First-principles data

1. YZrAs (I4/mmm), (100) surface, 8.1 Å film: DFT-r2SCAN mean density of states in a window of roughly ±0.2 eV centred on EF 0.975 states/eV per atom
2. RhLaCa2(110) slab (No. 63), 7.5 Å slab: r2SCAN+SOC mean density of states in a window of roughly ±0.2 eV centred on EF 0.832 states/eV per atom
3. PtPb2 (I4/mcm): LDA (VWN) mean density of states in a window of roughly ±0.2 eV centred on EF 0.522 states/eV per atom
4. InIr2Nb2(101) slab (No. 127), 9.6 Å slab: r2SCAN+D3(BJ)-ATM mean density of states in a window of roughly ±0.2 eV centred on EF 0.664 states/eV per atom
5. Pd3S2(10-11) slab (No. 155), 8.7 Å slab: DFT-HSE06 mean density of states in a window of roughly ±0.2 eV centred on EF 0.353 states/eV per atom
6. BiSnAu(110) slab (No. 216), 12.1 Å slab: DFT-HSE06 (remark: doubtful) mean density of states in a window of roughly ±0.2 eV centred on EF 0.345 states/eV per atom
7. Be2Zr (P6/mmm), (10-11) surface, 9.2 Å film: DFT-PBEsol mean density of states in a window of roughly ±0.2 eV centred on EF 0.569 states/eV per atom
8. GaCuLa(10-10) slab (No. 189), 6.1 Å slab: BEEF-vdW mean density of states in a window of roughly ±0.2 eV centred on EF 0.890 states/eV per atom
9. Ga3PdMg2(10-10) slab (No. 194), 4.5 Å slab: DFT-HSE06 (remark: doubtful) mean density of states in a window of roughly ±0.2 eV centred on EF 0.395 states/eV per atom
10. CoMnGe(10-10) slab (No. 194), 3.5 Å slab: DFT-HSE06 mean density of states in a window of roughly ±0.2 eV centred on EF 0.397 states/eV per atom, spin polarization around the Fermi energy 10.85 %, maximum spin magnetic moment on a single atom 4.002 μ_B
11. NiCu (I41/amd), (001) surface, 5.2 Å film: r2SCAN+SOC mean density of states in a window of roughly ±0.2 eV centred on EF 0.861 states/eV per atom, maximum spin magnetic moment on a single atom 0.740 μ_B, highest atom-resolved orbital moment mL in absolute value 0.069 μ_B
12. Al2CuPtRu2(110) slab (No. 123), 6.4 Å slab: vdW-DF-cx mean density of states in a window of roughly ±0.2 eV centred on EF 1.085 states/eV per atom
13. LaMg5Sr4(101) slab (No. 123), 12.0 Å slab: r2SCAN+SOC mean density of states in a window of roughly ±0.2 eV centred on EF 1.021 states/eV per atom
14. NiZr2Si2(010) slab (No. 12), 5.8 Å slab: DFT-PBEsol mean density of states in a window of roughly ±0.2 eV centred on EF 0.893 states/eV per atom
15. Pd4BaB(001) slab (No. 62), 11.9 Å slab: v2-sregTM mean density of states in a window of roughly ±0.2 eV centred on EF 0.271 states/eV per atom
16. CuIrTi4, slab model of the (110) surface, roughly 8 Å in thickness, outermost Cu sites occupied by Au: vdW-DF mean density of states in a window of roughly ±0.2 eV centred on EF 1.072 states/eV per atom, spin polarization around the Fermi energy 18.48 %, maximum spin magnetic moment on a single atom 0.724 μ_B